First-principles data

Si(110), with one H on each top Si atom, then modified (added H: 4.8 per nm²), recoil ejection of SiH3 from the surface, single trajectory, recoil energy 4.104 eV, whole SiH₃ group kicked along the outward surface normal, 1 Si–Si bond to the surface, group's Si atom 0.97 Å below the topmost atom, 1.25 nm² cell, 0 K; r2SCAN molecular dynamics; SiH₃ center-of-mass kinetic energy along the surface normal at 11.73 fs 3.39 eV; SiH₃ center-of-mass kinetic energy along the surface normal at 21.92 fs 2.54 eV; SiH₃ center-of-mass kinetic energy along the surface normal at 37.24 fs 1.56 eV; SiH₃ center-of-mass kinetic energy along the surface normal at 55.31 fs 0.83 eV; SiH₃ center-of-mass kinetic energy along the surface normal at 79.51 fs 0.44 eV